Computed values

| Crystal | Space group | Theory | Heat of formation [eV per atom] |
|---|---|---|---|
| IrCo7 | R-3m, #166 | r2SCAN meta-GGA | 0.03 |